At the SCAN level, Nb3BC (Pmc21) (remark: doubtful: it includes the strain energy of another functional's geometry) shows an energy of mixing ΔE_mix (reference states: Nb3B2 and Nb3C2, both in space group P4/mbm) of -8.601 meV/atom.